Simulation summary

1. B27 titanium monosilicide, neutral vacancy on the Si sublattice, 32-atom cell, Ti-rich: PET-OMAD-S (machine-learned potential) formation enthalpy 0.77 eV